According to r²SCAN, a Ga atom (bonded to 4 O; 2.33 Å from the defect) at an O vacancy holding two H (charge +2; as one H on metal and a hydroxyl; the missing O was bonded to 2 Ga and 1 Zn; nearest metals Ga at 1.9 Å, Ga at 2.2 Å, Zn at 2.6 Å, Ga at 3.0 Å and Ga at 3.6 Å) in amorphous oxide with a metal composition of In:Ga:Zn = 1:4:1 (remark: such values missed their lab check; a learned potential made the glass; the sign means little, as η is near 1) has a ⁷¹Ga C_Q of 21.1 MHz and a quadrupolar asymmetry of 0.97.
According to HSE06 on r²SCAN geometries, a Ga atom (bonded to 4 O and 1 H; to 4 O without the defect; 1.69 Å from the defect) at interstitial H (charge -1; as H on metal; nearest metals Zn at 1.7 Å, Ga at 1.7 Å, Ga at 2.8 Å, Ga at 3.0 Å and Ga at 3.4 Å) in amorphous gallium zinc oxide with an atomic Ga:Zn ratio of 2:1 (remark: such values missed their lab check; a learned potential made the glass; usually not the lowest form at this charge) has a ⁷¹Ga C_Q of 14.6 MHz.
At the r²SCAN level, a Ga atom (bonded to 5 O; to 4 O without the defect; 3.85 Å from the defect) at interstitial H (charge -1; as a hydroxyl; nearest metals Ga at 2.5 Å, In at 2.7 Å, Ga at 2.8 Å, Ga at 3.0 Å and In at 3.1 Å) in amorphous indium gallium oxide with an atomic In:Ga ratio of 1:2 (remark: such values missed their lab check; a learned potential made the glass; metals trap two of the electrons, and in HSE06 such forms are almost never as stable as charge +1; the sign means little, as η is near 1) shows a ⁷¹Ga C_Q of -14.5 MHz and a quadrupolar asymmetry of 0.99.
At the HSE06 on r²SCAN geometries level, a Ga atom (bonded to 5 O at 1.87 to 2.11 Å) in amorphous In-Ga-Zn oxide (In:Ga:Zn = 2:3:1) (defect-free, quenched sample 8) (remark: such values missed their lab check; a learned potential made the glass) shows a ⁷¹Ga C_Q of -18.4 MHz.
At the HSE06 on r²SCAN geometries level, a Ga atom (with a share of the trapped electrons; neighbours O at 1.87, 1.94 and 1.98 Å; nearest metal Ga at 2.43 Å; 1.41 Å from the defect) at an O vacancy (charge 0; the missing O was bonded to 3 Ga; nearest metals Ga at 1.4 Å, Ga at 1.6 Å, Ga at 2.3 Å, Ga at 3.1 Å and Ga at 3.6 Å) in amorphous Ga2O3 (remark: such values missed their lab check; a learned potential made the glass; the sign means little, as η is near 1) shows a ⁷¹Ga C_Q of 18.9 MHz and a quadrupolar asymmetry of 0.90.
According to LAK on r²SCAN geometries, a Ga atom (bonded to 4 O; 3.49 Å from the defect) at interstitial H (charge -1; as a hydroxyl; nearest metals Zn at 2.3 Å, In at 2.6 Å, In at 2.6 Å, Zn at 2.9 Å and In at 3.0 Å) in amorphous oxide with a metal composition of In:Ga:Zn = 4:1:1 (remark: such values missed their lab check; a learned potential made the glass; it may ionize in a larger cell; metals trap two of the electrons, and in HSE06 such forms are almost never as stable as charge +1) has a ⁷¹Ga C_Q of -5.9 MHz.
According to r²SCAN, a Ga atom (bonded to 4 O at 1.82 to 1.84 Å) in amorphous Ga-Zn oxide (Ga:Zn = 5:1) (defect-free, quenched sample 5) (remark: such values missed their lab check; a learned potential made the glass; the sign means little, as η is near 1) has a ⁷¹Ga C_Q of -7.8 MHz and a quadrupolar asymmetry of 0.98.
At the HSE06 on r²SCAN geometries level, a Ga atom (bonded to 4 O; 3.85 Å from the defect) at an O vacancy (charge 0; the missing O was bonded to 1 In, 1 Ga and 2 Zn; nearest metals Zn at 1.8 Å, In at 1.9 Å, Zn at 1.9 Å, Ga at 2.5 Å and Zn at 3.4 Å) in amorphous In-Ga-Zn oxide (In:Ga:Zn = 1:1:2) (remark: such values missed their lab check; a learned potential made the glass) shows a ⁷¹Ga C_Q of 12.7 MHz.
At the LAK on r²SCAN geometries level, a Ga atom (with a share of the trapped electrons; neighbours O at 1.89, 1.92 and 1.94 Å; nearest metal Zn at 2.46 Å; 1.58 Å from the defect) at an O vacancy holding one H (charge -1; as H on metal; the missing O was bonded to 1 Ga and 3 Zn; nearest metals Ga at 1.6 Å, Zn at 1.7 Å, Zn at 2.1 Å, Zn at 2.2 Å and Zn at 3.0 Å) in amorphous Ga-Zn oxide (Ga:Zn = 1:5) (remark: such values missed their lab check; a learned potential made the glass; it may ionize in a larger cell; metals trap two of the electrons, and in HSE06 such forms are almost never as stable as charge +1) shows a ⁷¹Ga C_Q of -20.0 MHz and a quadrupolar asymmetry of 0.46.
According to LAK on r²SCAN geometries, a Ga atom (bonded to 4 O; 3.93 Å from the defect) at an O vacancy holding one H (charge -1; as H on metal; the missing O was bonded to 1 In and 2 Ga; nearest metals In at 1.9 Å, Ga at 2.0 Å, Ga at 2.8 Å, Ga at 3.5 Å and Ga at 3.6 Å) in amorphous In-Ga oxide (In:Ga = 1:5) (remark: such values missed their lab check; a learned potential made the glass; it may ionize in a larger cell; metals trap two of the electrons, and in HSE06 such forms are almost never as stable as charge +1) has a ⁷¹Ga C_Q of -15.5 MHz.
At the LAK on r²SCAN geometries level, a Ga atom (bonded to 5 O; 3.73 Å from the defect) at an O vacancy holding two H (charge +2; as one H on metal and a hydroxyl; the missing O was bonded to 2 In and 2 Zn; nearest metals In at 1.9 Å, Zn at 2.1 Å, Zn at 2.2 Å, In at 2.6 Å and Zn at 3.7 Å) in amorphous oxide with a metal composition of In:Ga:Zn = 5:1:3 (remark: such values missed their lab check; a learned potential made the glass; the sign means little, as η is near 1) shows a ⁷¹Ga C_Q of -9.6 MHz.
According to r²SCAN, a Ga atom (bonded to 4 O at 1.81 to 1.89 Å) in amorphous Ga-Zn oxide (Ga:Zn = 1:2) (defect-free, quenched sample 3) (remark: such values missed their lab check; a learned potential made the glass) has a ⁷¹Ga C_Q of -18.5 MHz and a quadrupolar asymmetry of 0.51.